Crystal  Space group  Theory  Remark  Enthalpy of formation [eV per atom]
Ga2AuMgBa  Imm2, #44  vdW-DF2  -  -0.58
Zn2NH  R-3m, #166  vdW-DF3-opt1  -  0.29
ZrOsGe  P-62m  BEEF-vdW  -  -0.61
AlLiS2  P-3m1, #164  LDA  -  -1.40
W3TiRh2  Fmm2  BEEF-vdW  -  0.04
Ge3S2Se4  P-3m1, #164  r2SCAN+D3(BJ)  -  -0.22
Sc3BiS2Te4  R3m, #160  r2SCAN+D3(BJ)-ATM  -  -1.26
ordered Zr0.5Hf0.5O2  I41/a, #88  LDA  -  -3.87
SnSrK2S4  I-42m, #121  r2SCAN+D3(BJ)  -  -1.50
ZnCaGe  P63/mmc, #194  PET-MAD-S 1.6 (machine-learned potential)  -  -0.64
TiV3C2  P3m1  HSE06  -  -0.65
Sn4Cs4Br5Cl7  Pm, #6  r2SCAN+D3(BJ)  doubtful: it includes the strain energy of another functional's geometry  -1.63
ZnAu2AlBa  I-4m2, #119  optB86b-vdW  -  -0.58
VNb8  I4/mmm, #139  SevenNet-0 (machine-learned potential)  -  0.03
Tl2Li2STe2Se  C2, #5  HSE06  -  -0.63
TiSeHI  R3m, #160  rVV10  -  -0.79
RbSbTe2  R3m, #160  OFR2  -  -0.55
Zr3Te4  R-3m  rVV10  -  -0.61
InGaB2P4  Amm2  r2SCAN  -  -0.12
Ba3SSe2  C2/c  r2SCAN  -  -2.40
LuZnNO  P4/mmm  r2SCAN+rVV10  -  -1.88
NiZrGeSi  Pmn21, #31  r2SCAN  -  -0.52
SnPbBi2O6  R-3, #148  r2SCAN  -  -1.36
Zn6Se2TeS3  P1, #1  PBEsol+D3(BJ)  doubtful: it includes the strain energy of another functional's geometry  -0.56